DFT results

| compound | symmetry | case | method | remark | ionization energy [eV] |
|---|---|---|---|---|---|
| Sc2As2STe5 | - | sheet | r2SCAN | doubtful | 4.99 |
| ordered Rb0.5Li0.5Cl | Cmcm, No. 63 | (1 0 0) surface plane, slab thickness = 6.1 Å | r2SCAN | - | 6.39 |
| BeNaP | P4/nmm, No. 129 | (1 0 0) surface plane, slab thickness = 11.2 Å | r2SCAN | - | 3.78 |
| Mg3H4Si2O9 | P31m, No. 157 | freestanding sheet, 1-layer | LDA | doubtful | 4.52 |
| Bi2Sb4SeTe8 | C2/m, No. 12 | freestanding sheet, 2-layer | r2SCAN+D3(BJ) | - | 4.96 |
| TlRbS | C2/m, No. 12 | (1 1 0) surface plane, slab thickness = 8.4 Å | LDA | - | 3.53 |
| WMoS3Se | C2/m | sheet, 3 layers | r2SCAN+D3(BJ) | doubtful | 5.10 |
| Zn2KRbP2 | P-3m1, No. 164 | (11-20) surface plane, slab thickness = 8.1 Å | r2SCAN+rVV10 | - | 3.78 |
| Hg2SSe | I-42d | (110) surface, 12.7 Å film | LDA | - | 5.48 |
| RaFAt | P4/nmm, No. 129 | (1 0 1) surface plane, slab thickness = 8.3 Å | mBEEF | - | 4.48 |
| MgPSe3 | - | S substituting for Se in a sheet, 1 in 24 | LDA | - | 6.11 |
| RaSb2O6 | P-31m, No. 162 | (11-20) surface plane, slab thickness = 8.0 Å | PBEsol | - | 6.89 |